formula & symmetry & system & functional & result \\
\hline
V2Se5 & I4/mmm & - & PET-MAD-S 1.6 (machine-learned potential) & lowest Γ-point phonon frequency excluding acoustic modes (imaginary reported as negative) 37.94 cm^-1 \\
monoclinic YScGa$_{2}$O$_{6}$ & P2$_{1}$/c, no. 14 & -3% (001) biaxial strain, out-of-plane dimension fixed & SevenNet-0 (machine-learned potential) & energy relative to the unstrained structure 26.82 meV per atom; average in-plane stress (tensile positive) -12.47 GPa \\
wurtzite BP & - & - & MS2 & C33 486.8 GPa; C44 146.4 GPa \\
monoclinic In$_{3}$P$_{2}$As & Cm, no. 8 & Cm-type order, 39% pairs of dissimilar atoms & GFN1-xTB (tight binding) & ΔE relative to the Cm ordered structure (50% unlike pairs) 3.239 meV per atom \\